Simulation summary

SnSe (tin selenide) (P2<sub>1</sub>/m) | HSE | calculated band gap: 0.93 eV [expt.: SnSe (orthorhombic distorted rock salt): band gap 0.9 eV (300 K, indirect)]